| Formula | Space group | Method | Calculated bandgap energy [eV] |
|---|---|---|---|
| Ag₂Cu(SO₄)F₂ | Cm | hybrid DFT (HSE06) | 3.48 |